DFT results

Crystal; Case; Functional; Remark; Result
β-Ga2O3 (C2/m) with W on 1.67% of the Ga sites (6.3×10²⁰ cm⁻³); periodic array of neutral dopants, site beside 6 O, at the undoped r2SCAN lattice, site symmetry m, no spin-orbit coupling; TASK on r2SCAN geometries; not checked against measurements; "mag. moment/dopant 3 μB; W local moment 2.40 μB; spin magnetic moment on the atoms coordinating W 0.00 μB"
α-cristobalite SiO2(101) with 4.9 single silanols per nm²; etch step (*O)3Si(NH2) + HF(g) + H2O(g) → (*O)3SiF + H2O(g) + NH3(g) (HF replacing NH2, with H2O as the proton's relay), 1.63 nm² cell; RPBE//r2SCAN+rVV10; not checked against measurements; "co-adsorption energy of the two reactant molecules (negative if bound) -0.89 eV; relative energy of the separated products (separated reactants = 0) -0.76 eV; net energy change from separated reactants to separated products at the best site located -0.84 eV; adsorbed product complex energy with respect to the isolated reactants -1.53 eV; energy cost of releasing both volatile products from the surface into the gas phase 0.76 eV"